Task: estimate the RPA@PBEsol//r²SCAN+rVV10 result for SiMe3(OMe) adsorbed on amorphous SiO2 with 4.1 Si-CH3 per nm² (coverage 0.69 per nm², intact) (remark: not checked against measurements; one small patch, and a learned potential made the glass).
Answer: energy of adsorption, negative when adsorption is favorable -0.36 eV

Q: What does r²SCAN+rVV10 give for O3/freestanding 1L-MoS2 with V_S in the top S plane at a concentration of 1 per 16 sites of that plane (associative (non-dissociative) adsorption at 0.72 nm⁻²) (remark: not checked against measurements; at best metastable, as a reacted form is lower in r2SCAN+rVV10)?
A: The energy of adsorption, negative when adsorption is favorable is -2.38 eV.

Q: What does r²SCAN+rVV10 give for Te(iPr)2 adsorbed on hydroxylated α-Al2O3(0001), with 15.3 bridging OH per nm² (associative (non-dissociative) adsorption at 0.73 nm⁻²) (remark: not checked against measurements)?
A: The energy of adsorption, negative when adsorption is favorable is -0.76 eV.

Q: What does HSE06-D3//r²SCAN+rVV10 give for ZrCl4 adsorbed on AlN(0001), with NH2 on three in four of the top Al atoms and NH3 on the rest (coverage 1.00 per nm², intact) (remark: not checked against measurements; the slab has an unscreened polarization field)?
A: The energy of adsorption, negative when adsorption is favorable is -2.01 eV.